Computed values

GaAl2B2Sb5 (R3m) | r2SCAN+D3(BJ) | atomic volume: 24 Å3/atom
CH4Sb2Te (P21212, no. 18), at 0.5 GPa | HSE06+D3 | computed min. direct gap: 1.124 eV